Computed values

bare (0001)-oriented ruthenium surface, surface Ru atom (bonded to 9 Ru, and to Cl and Si of the adsorbate; level with the adsorbate-free surface's top heavy atom) beside intact adsorbed SiCl2, adsorption density 0.99 nm⁻²
functional: r²SCAN on r²SCAN+rVV10 geometries
remark: at best metastable, as a reacted form is lower
ground-state Bader charge of Ru: 0.09 e
q_Bader(Ru) with the core hole (hole charge included): -0.20 e